Simulation summary

[vdW-DF-C09] BaPdSn (P63/mmc) (remark: without LO-TO splitting): ω_max(Γ) = 174 1/cm
[r²SCAN+rVV10] Sn2STe (Pmn21): cell volume per atom = 29 Å³ per atom